DFT results

When the reaction Zr(C2H5)2* + 2 F* → Zr vacancy + ZrF2(C2H5)2(g) at a top Zr atom (originally bonded to 6 F) on amorphous ZrF$_4$ model (surface unit cell of 1.39 nm²) is calculated with ωB97M-V//r²SCAN+rVV10 (remark: not checked against measurements; one site of one small amorphous model), the energy cost of releasing the etch product from the surface into the gas phase is 3.01 eV.

When the reaction Al(CF3COO)3* → Al vacancy + Al(CF3COO)3(g) at a top Al atom (originally bonded to 6 F) on sixfold-coordinated site on the α-AlF$_3$ (01$\bar{1}$2) surface (surface unit cell of 1.92 nm²) is calculated with HSE06-D3(BJ)//r²SCAN+rVV10 (remark: not checked against measurements; a state may be metastable), the energy cost of releasing the etch product from the surface into the gas phase is 5.03 eV.

When the reaction YCl3(NH3)2* + 3 H* (on O) → Y vacancy holding 3 H + YCl3(NH3)2(g) at a top Y atom (originally bonded to 5 O) on adsorbate-free Y$_2$O$_3$(111) (bixbyite) (surface unit cell of 1.94 nm²) is calculated with HSE06-D3(BJ)//r²SCAN+rVV10 (remark: not checked against measurements; a state may be metastable), the energy cost of releasing the etch product from the surface into the gas phase is 5.91 eV.

We ran r²SCAN+rVV10 on the reaction Ga(PMe3)2* + 3 F* → GaF3(PMe3)2(g) at the added Ga atom (originally bonded to 6 F) on GaF$_3$(01$\bar{1}$2) with a single GaF$_3$ unit added (surface unit cell of 2.01 nm²) (remark: not checked against measurements; a state may be metastable) and found that its energy cost of releasing the etch product from the surface into the gas phase is 3.99 eV.